YTaN2 [P3m1] (P3m1 configuration, 25% heteroatomic pairs) was studied in DFT (r2SCAN), where its volume per atom equals 12 Å^3/atom.
Fe3Pd4 [C2/m] was studied in BEEF-vdW, where its volume per atom equals 14 Å^3/atom.